DFT results

At the DFT (r2SCAN) level, a suspended (010)-oriented film, 0.67 nm in thickness, of nickel monosilicide (NiSi) (#62) (4 atomic layers thick, top surface covered by an ordered fluorine overlayer at 3.5 atoms nm⁻²) (remark: not checked against measurements) shows a surface binding energy per adsorbed F atom with respect to ½ F2 (negative if favourable, not ZPE-corrected) of -4.46 eV.

At the PBEsol on rescaled r2SCAN geometries level, a suspended (111)-oriented film, 1.84 nm in thickness, of cobalt disilicide (CoSi2) (#225) (18-atomic-layer slab, Si-terminated on both sides, unrelaxed spacing of 0.77 Å to the subsurface Co layer, ordered F adlayer of 8.2 atoms/nm² on the top surface) (remark: not checked against measurements; partly reconstructed from the ideal cut) shows a surface binding energy per adsorbed F atom with respect to ½ F2 (negative if favourable, not ZPE-corrected) of -4.03 eV.

At the PBEsol on rescaled r2SCAN geometries level, a suspended (110)-oriented film, 1.9 nm in thickness, of ruthenium aluminide (RuAl) (#221) (9 atomic layers thick, top surface covered by an ordered fluorine overlayer at 7.9 atoms nm⁻²) (remark: not checked against measurements) shows a surface binding energy per adsorbed F atom with respect to ½ F2 (negative if favourable, not ZPE-corrected) of -3.58 eV.

According to RPBE on rescaled r2SCAN geometries, a suspended (0001)-oriented film, 1.07 nm in thickness, of ruthenium (Ru) (#194) (5 atomic layers thick, top surface covered by an ordered fluorine overlayer at 7.9 atoms nm⁻²) (remark: not checked against measurements) has a surface binding energy per adsorbed F atom with respect to ½ F2 (negative if favourable, not ZPE-corrected) of -2.70 eV.